We ran r²SCAN on a B interstitial defect (B_i) in Al (space group Fm-3m) (most stable site, B next to 6 Al) (remark: rough, from a coarse k-mesh) and found that its defect relaxation volume is 7.6 Å³.
When B at a vacancy trap on the Ti sublattice of TiSi2 (space group Fddd) (B next to 4 Si and 2 Ti) is calculated with r²SCAN (remark: rough, from a coarse k-mesh), the defect relaxation volume is 2.4 Å³.